Simulation summary

formula & symmetry & case & functional & remark & result \\
\hline
Mg6PtAg2 & P-3m1 & (10-11) surface, 3.7 Å film & HSE & doubtful & density of states within about 0.2 eV of the Fermi energy 0.417 states/eV per atom \\
Y5ScP2As3Sb & Cm & - & r2SCAN+SOC & - & density of states within about 0.4 eV of the Fermi energy 0.101 states/eV per atom \\
Pt$_5$CrAs & No. 123 & - & HLE17 & - & density of states within about 0.4 eV of the Fermi energy 0.668 states/eV per atom; DOS spin polarization near E$_F$ 52.75 %; largest single-site spin moment (m$_{max}$) 3.865 μ_B \\
MnRh2Ga & Fm-3m & Co substituting for Mn, 1 in 8 & optPBE-vdW & doubtful: it includes the strain energy of another functional's geometry & energy of substitution 0.89 eV \\
ScV2Ga4 & I4/mmm & (101) surface, 16.0 Å film & r2SCAN+D3(BJ)-ATM & - & calculated band gap 0.00 eV \\
PtSi & - & (101) film, about 8 Å thick, with Pd for the outermost Pt & BEEF-vdW & - & E$_{vac}$ − E$_F$ 4.76 eV \\
ordered Ga$_{0.5}$Al$_{0.5}$As$_{0.5}$Sb$_{0.5}$ (010) surface & No. 8 & 5.3 Å film & MS1 & doubtful: it includes the strain energy of another functional's geometry & surface formation energy 0.20 J/m2 \\
Al$_6$NiTi (010) surface & No. 12 & 3.9 Å film & r²SCAN & - & density of states within about 0.2 eV of the Fermi energy 0.509 states/eV per atom; DOS spin polarization near E$_F$ 2.68 %; largest single-site spin moment (m$_{max}$) 1.196 μ_B \\
TaScC$_2$ & No. 59 & V$_{\mathrm{Ta}}^{0}$ center, 32-atom cell & r²SCAN & - & average displacement of first-nearest-neighbor atoms away from the defect site 0.115 Å; max. displacement of host atoms 0.155 Å \\
PtRh$_2$V$_3$ (110) surface & No. 123 & 7.6 Å film & HSE & doubtful: it includes the strain energy of another functional's geometry & surface formation energy 2.77 J/m2 \\
Nb$_3$Ge$_2$ (100) surface & No. 127 & 10.2 Å film & HSE03 & doubtful: it includes the strain energy of another functional's geometry & surface formation energy 2.30 J/m2 \\
VP (110) surface & No. 109 & 13.3 Å film & r²SCAN & - & E$_{vac}$ − E$_F$ 4.21 eV \\
ZrCoNiZn & F-43m & - & MACE-MPA-0 (machine-learned potential) & - & G$_{VRH}$ 39.74 GPa; Young's modulus (Voigt–Reuss–Hill average) 109.4 GPa; c$_{11}$ 166.4 GPa; c$_{12}$ 137.9 GPa; c$_{44}$ 76.52 GPa; VRH Poisson's ratio 0.376 \\
Pt$_3$Mo (100) surface & No. 139 & 7.7 Å film & r²SCAN & - & density of states within about 0.2 eV of the Fermi energy 0.743 states/eV per atom \\
Al$_5$Ag$_4$ & No. 12 & Pd$_{\mathrm{Ag}}$ center (next to 5 Ag and 7 Al), 1 in 12 & PET-OMat-S (machine-learned potential) & - & energy of substitution -1.52 eV \\
GaIn$_5$As$_2$Sb$_4$ & No. 6 & P$_{\mathrm{Sb}}$ center (site 4 of 4), 1 in 8 & r²SCAN & - & density of states within about 0.4 eV of the Fermi energy 0.471 states/eV per atom \\